Simulation summary

Compound  Space group  System  lab value  Method  Result
Co2CuAl3  No. 123  +1.5% equibiaxial strain in (100), other strain components zero  -  HSE06  calculated band gap 0.00 eV
α-Zn3P2  -  at a pressure of 5 GPa  -  r2SCAN  effective mass of electrons 0.23 m0
Ca2NbO4  No. 139  -  -  r2SCAN  V/N 13.5 A^3/atom
ZnO  No. 160  under biaxial strain of -3% in the (10-10) plane  unstrained ZnO (P63mc): band gap 3.37 eV (300 K)  mBJ  calculated lowest direct bandgap 2.531 eV
WRu6Al5  No. 65  -  -  LDA  V/N 13.2 A^3/atom
MnPt5  No. 65  -  -  PBEsol  D(E) averaged from about 0.2 eV below to about 0.2 eV above E_F 1.052 states/eV per atom; DOS spin polarization near E_F 23.02 %; maximum local spin moment 3.661 μB; μ_orb of the most magnetic element 0.039 μB
ScC2  No. 12  -  -  PBEsol  D(E) averaged from about 0.2 eV below to about 0.2 eV above E_F 0.108 states/eV per atom
HfWNbC3  No. 156  -  -  HSE06  calculated band gap 0.00 eV